La2AsSb [P4/mmm], (110) surface, 18.9 Å film by r2SCAN+D3(BJ)-ATM -> electronic density of states near the Fermi level (within about 0.2 eV) 0.056 states/eV per atom
Sc$_{5}$PtNi$_{4}$ [P4/mmm, no. 123] by r2SCAN meta-GGA -> electronic density of states near the Fermi level (within about 0.2 eV) 0.684 states/eV per atom
BaLaAu$_{4}$(11-20) [P6/mmm, no. 191], 9.5 Å thick film by HISS -> electronic density of states near the Fermi level (within about 0.2 eV) 0.433 states/eV per atom
CaPtPdIn [F-43m, no. 216] by DFT (PBEsol) -> electronic density of states near the Fermi level (within about 0.2 eV) 0.472 states/eV per atom, average Fermi velocity 7.265 10⁵ m/s, polycrystalline shear modulus in the Voigt-Reuss-Hill approximation 20.72 GPa, VRH-averaged elastic modulus E 58.43 GPa, C11 115.2 GPa, C12 104.6 GPa
Ta$_{5}$Mo$_{2}$(0001) [R-3m, no. 166], 19.5 Å thick film by DFT-LDA -> electronic density of states near the Fermi level (within about 0.2 eV) 1.089 states/eV per atom
PtGaGe(110) [F-43m, no. 216], 10.5 Å thick film by optB86b-vdW (remark: doubtful) -> electronic density of states near the Fermi level (within about 0.2 eV) 0.405 states/eV per atom
Pd3Se2 [Cmcm], (100) surface, 3.6 Å film by DFT-LDA -> electronic density of states near the Fermi level (within about 0.2 eV) 0.432 states/eV per atom
Pd$_{4}$Te(110) [P-42$_{1}$c, no. 114], 11.4 Å thick film by HSE06 hybrid DFT -> electronic density of states near the Fermi level (within about 0.2 eV) 0.585 states/eV per atom
MgPtIn$_{4}$(100) [I4/mcm, no. 140], 6.9 Å thick film by DFT (PBEsol) (remark: doubtful) -> electronic density of states near the Fermi level (within about 0.2 eV) 0.448 states/eV per atom
ordered CoSn$_{0.5}$Ge$_{0.5}$(001) [P2$_{1}$/c, no. 14], 8.1 Å thick film by HISS -> electronic density of states near the Fermi level (within about 0.2 eV) 0.337 states/eV per atom
Sc3RuPt2, (10-10) film, about 12 Å thick ({211} on the underlying cubic axes), with Ir for the outermost Pt by r2SCAN meta-GGA (remark: doubtful) -> electronic density of states near the Fermi level (within about 0.2 eV) 0.590 states/eV per atom
SrAg$_{4}$(100) [I4/mmm, no. 139], 6.4 Å thick film by DFT (PBEsol) (remark: doubtful) -> electronic density of states near the Fermi level (within about 0.2 eV) 0.412 states/eV per atom
V7W2Mo2 [C2/m], (100) surface, 5.4 Å film by HSE03 -> electronic density of states near the Fermi level (within about 0.2 eV) 0.822 states/eV per atom
Sc2Cu2Zn [P4/mbm], (100) surface, 10.5 Å film by WC -> electronic density of states near the Fermi level (within about 0.2 eV) 0.840 states/eV per atom
Sc$_{3}$FeC$_{4}$(100) [Immm, no. 71], 5.0 Å thick film by r2SCAN meta-GGA -> electronic density of states near the Fermi level (within about 0.2 eV) 0.466 states/eV per atom, spin polarization near E$_{F}$ 11.53 %, maximum local spin moment 2.257 μB
half-Heusler HfRuSb(110), 13.2 Å thick film by HSE06 hybrid DFT -> electronic density of states near the Fermi level (within about 0.2 eV) 0.650 states/eV per atom
V2MoPd [P4/mmm], (110) surface, 10.8 Å film by HSE06 hybrid DFT -> electronic density of states near the Fermi level (within about 0.2 eV) 0.642 states/eV per atom
V$_{4}$AuC$_{2}$S(11-20) [P-6m2, no. 187], 4.5 Å thick film by r2SCAN+D3(BJ)-ATM -> electronic density of states near the Fermi level (within about 0.2 eV) 0.740 states/eV per atom
MgOsO4, (010) film, about 13 Å thick ({110} on the underlying tetragonal axes), with S for the outermost O by DFT (PBEsol) -> electronic density of states near the Fermi level (within about 0.2 eV) 0.444 states/eV per atom, spin polarization near E$_{F}$ 24.88 %
ordered CoGe$_{0.2}$Si$_{0.8}$(110) [P4/m, no. 83], 13.6 Å thick film by r2SCAN meta-GGA -> electronic density of states near the Fermi level (within about 0.2 eV) 0.383 states/eV per atom
RuPt$_{5}$(101) [P4/mmm, no. 123], 8.0 Å thick film by LDA (VWN) -> electronic density of states near the Fermi level (within about 0.2 eV) 1.527 states/eV per atom
Ca$_{3}$Pd$_{2}$As$_{4}$(110) [C2/m, no. 12], 8.1 Å thick film by DFT (PBEsol) -> electronic density of states near the Fermi level (within about 0.2 eV) 0.366 states/eV per atom
TaW$_{2}$Mo$_{2}$(10-11) [R-3m, no. 166], 11.2 Å thick film by HISS -> electronic density of states near the Fermi level (within about 0.2 eV) 0.487 states/eV per atom
La2CoCuO6 [R-3], (11-20) surface, 5.5 Å film by r2SCAN meta-GGA -> electronic density of states near the Fermi level (within about 0.2 eV) 0.163 states/eV per atom, spin polarization near E$_{F}$ -47.61 %, maximum local spin moment 2.043 μB
PdIn$_{2}$(111) [Fm-3m, no. 225], 14.7 Å thick film by r2SCAN meta-GGA -> electronic density of states near the Fermi level (within about 0.2 eV) 0.373 states/eV per atom
TaNb$_{2}$Co$_{9}$, thin film exposing the (0001) face, thickness: approx. 12 Å, indexing: ordered cell, substitution: Ir for outermost Co by HSE06 hybrid DFT -> electronic density of states near the Fermi level (within about 0.2 eV) 0.410 states/eV per atom
IrSi(100) [P2$_{1}$/c, no. 14], 16.8 Å thick film by HSE06 hybrid DFT -> electronic density of states near the Fermi level (within about 0.2 eV) 0.194 states/eV per atom
Mn$_{2}$ZnGa(110) [Fm-3m, no. 225], 6.2 Å thick film by DFT (PBEsol) -> electronic density of states near the Fermi level (within about 0.2 eV) 0.710 states/eV per atom, spin polarization near E$_{F}$ -49.64 %, maximum local spin moment 3.007 μB
Au$_{3}$Ag$_{6}$In$_{2}$, thin film exposing the (001) face, thickness: approx. 10 Å, indexing: ordered cell, substitution: Co for outermost Ag by HISS -> electronic density of states near the Fermi level (within about 0.2 eV) 0.229 states/eV per atom, spin polarization near E$_{F}$ -0.37 %, maximum local spin moment 1.944 μB
CoPt$_{2}$Ni$_{3}$(10-10) [P-3m1, no. 164], 6.8 Å thick film by r2SCAN meta-GGA -> electronic density of states near the Fermi level (within about 0.2 eV) 0.928 states/eV per atom, spin polarization near E$_{F}$ -61.16 %, maximum local spin moment 2.189 μB
RuIr2NiAl4 [P4mm], (110) surface, 8.4 Å film by BLYP -> electronic density of states near the Fermi level (within about 0.2 eV) 0.468 states/eV per atom
Hf$_{2}$Nb$_{2}$CN$_{2}$(010) [Imm2, no. 44], 8.9 Å thick film by r2SCAN meta-GGA -> electronic density of states near the Fermi level (within about 0.2 eV) 0.409 states/eV per atom